DFT results

[rev-vdW-DF2//r2SCAN+rVV10] Si(100)-(2×1):Cl with one Cl on each dimer atom, etch step (*Si)2SiCl2 + HCl(g) → (*Si)SiCl3 + *SiH (HCl breaking the Si-Si back bond; once the site has reacted with 1 HCl), 1.18 nm² surface cell (remark: r2SCAN+rVV10 missed its lab check on barriers; includes the strain of a crowded layer): activation energy Ea, referenced to the adsorbed state = 1.59 eV, ETS − E_separated reactants = 1.42 eV, reverse reaction barrier = 1.92 eV, overall barrier height, max(Ej − Ei) for state j after state i = 1.59 eV
[rev-vdW-DF2//r2SCAN+rVV10] amorphous SiO2 with 4.1 OH per nm², carrying the product of O-H* + Mo(cht)(CO)3 → O-Mo(CO)3(cht·H)*, reaction Mo(CO)3(cht·H)* + H2 → MoH(CO)3* + cht·H2, 1.45 nm² cell (remark: not checked against measurements; one patch of a glass that a learned potential made; the slab has a lower form): activation energy Ea referenced to the adsorbed state = 1.17 eV, energy of the transition state with respect to the separated reactants = 1.03 eV, energy of the adsorbed products relative to the separated reactants = 0.20 eV, E(separated products) − E(separated reactants) = 1.28 eV, ΔE_rxn (separated reactants → separated products, surface annealed) = 0.96 eV, product desorption energy = 1.07 eV
[ωB97M-V//r2SCAN+rVV10] Si0.5Ge0.5(100)(2×1) at 1 ML H coverage (one H on each dimer atom), reaction PCl3 → PCl2* + Cl* (opening one of the surface's Si-Ge bonds), 1.22 nm² supercell (remark: r2SCAN+rVV10 missed its lab check on barriers; a lower path may exist; one random arrangement of the alloy): activation energy Ea referenced to the adsorbed state = 1.63 eV, energy of the transition state with respect to the separated reactants = 1.23 eV
[optB88-vdW//r2SCAN+rVV10] clean TiN(100) surface, reaction InCp → C5H4In* + H* (by C-H scission, on the surface's metal atoms; InCp = (cyclopentadienyl)indium), 1.16 nm² supercell (remark: r2SCAN+rVV10 missed its lab check on barriers; its electronic state is in doubt): activation energy Ea referenced to the adsorbed state = 1.65 eV, energy of the transition state with respect to the separated reactants = 0.86 eV